Simulation summary

r²SCAN predicts that YMoO₃(100) in Pnma (8.8 Å slab) (remark: not the ground state) has an ionization energy of 3.4 eV. LDA predicts that a sheet of InSbGeTe4 in R3m (2 layers) (remark: doubtful) has a work function of 4.6 eV. BEEF-vdW predicts that NiZnAl₄ in I4₁/amd has a density of states within about 0.4 eV of the Fermi level of 0.303 states/eV per atom. GGA-PBEsol gives ordered Ta₀.₂₅Nb₀.₇₅C in Pm3̄m a density of states within about 0.4 eV of the Fermi level of 0.349 states/eV per atom. GGA-PBEsol predicts that Zr3TiFe2As3 in Amm2 has a calculated band gap of 0.0 eV. HSE gives a neutral B vacancy (site 3 of 4) in B3P2As in Pmm2 (24-atom cell) a calculated gap between filled and empty levels of 0.000 eV. r²SCAN predicts that Sn₃P₄(112̄0) in R3̄m (4.1 Å slab) has a work function of 4.7 eV. v2-sregTM gives ordered TiIn₀.₅Al₀.₅(110) in P4/mmm (8.1 Å slab) a work function of 4.1 eV. MACE-MPA-0 (machine-learned potential) gives In substituting for Si (next to 4 Nb, 9 Si and 1 Ti) in TiNb2Si6 in C222 (1 in 24) a substitution energy of 1.9 eV. GGA-PBEsol gives VAl₅(101̄0) in P6₃22 (12.6 Å slab) a net moment of 0.1 μB/atom. optB86b-vdW predicts that LaNiSiN(100) in P4/nmm (3.8 Å slab) (remark: doubtful: it includes the strain energy of another functional's geometry) has a surface energy of 1.6 J/m2. HSE predicts that Ba replacing Rb in B2 rubidium hydride (on 1 of 16 sublattice sites) (remark: doubtful) has a net spin moment of the cell of 0.250 μB and a largest spin moment on one atom of 0.034 μB. HSE gives the (100) surface of NiIn3 in P42/mnm (6.8 Å film) a density of states within about 0.2 eV of the Fermi level of 0.541 states/eV per atom. GGA-PBEsol predicts that a neutral Cr vacancy in C15 HfCr₂ (24-atom supercell) has a density of states within about 0.4 eV of the Fermi level of 0.987 states/eV per atom. GGA-PBEsol predicts that the (001) surface of NbAu4 in I4/mmm (10.2 Å film) has a surface energy of 1.0 J/m2. HSE gives ordered GaP₀.₅Sb₀.₅(110) in I4̄2d (12.3 Å slab) a mean distance to the nearest neighbour of 2.427 Å, a distance between the film's outermost nuclei of 10.95 Å and a shortest distance between two atoms of 2.315 Å.